Simulation summary

HSE06@PBE predicts that ferroelectric lithium niobate (112̄0) (5.1 Å film) has a VBM depth below vacuum of 7.8 eV. LDA gives P_O (3-fold site) in SrCuO₂ (space group Cmcm) (6.25% P) a D(E) averaged from about 0.4 eV below to about 0.4 eV above EF of 0.234 states/eV per atom. MACE-MPA-0 (machine-learned potential) predicts that Oᵢ⁰ in hexagonal sodium antimonide (space group P6₃/mmc) (24-atom cell, Na-rich) has an E_form of -2.6 eV. r²SCAN gives HfWN₂ (space group P6̄m2) a volume of 11 A^3/atom.